α-cristobalite SiO2(101) with 4.9 single silanols per nm², reaction O-AlEt(OH)* + H2O → O-Al(OH)2* + C2H6 (co-reactant's ligand exchange; following O-H* + AlEt3 → O-AlEt2* + C2H6 and then O-AlEt2* + H2O → O-AlEt(OH)* + C2H6; the grafted Al is bonded to one O and one OH of the surface), 1.63 nm² cell by transition-state theory on HSE06-D3(BJ)//r2SCAN+rVV10 with a ωB97M-V cluster correction (remark: r2SCAN+rVV10 missed its lab check on barriers) → log10(k/s⁻¹) from the adsorbed state at 400 °C 2.2